{"formula": "gaseous IrI3⁺", "case": "quartet, cation of: iridium triiodide", "xc": "ωB97X-D3(BJ)", "remark": "a ground state's spin is unsure", "smallest iridium–iodine internuclear separation (central atom to ligand) [angstrom]": 2.403, "longest centre–ligand distance r_max(Ir–I) [angstrom]": 2.437, "smallest ∠(I–Ir–I) [degrees]": 108, "∠(I–Ir–I)_max [degrees]": 144}